Simulation summary

According to SCAN+rVV10, an IrPTe(010) slab in Pca21 (thickness t = 12.1 Å) has a calculated min. direct gap of 0.935 eV. According to PBEsol, Ge substituting for Sn in LaIr2SnSb in Cmme (1 in 6) has a density of states N(E) averaged over approximately E_F ± 0.4 eV of 0.609 states/eV per atom. According to HISS, ZrFe4SiGe in Cmmm has a density of states N(E) averaged over approximately E_F ± 0.4 eV of 0.313 states/eV per atom, a spin polarization P close to the Fermi level of -34.35 % and a largest atomic spin magnetic moment of 3.152 Bohr magnetons. According to PBEsol, a neutral vacancy on the calcium sublattice (VCa) (13-fold site) in dicalcium plumbide (Ca2Pb) in Pnma (calculated in a cell of 24 atoms) has a calculated occupied-unoccupied gap of 0.000 eV.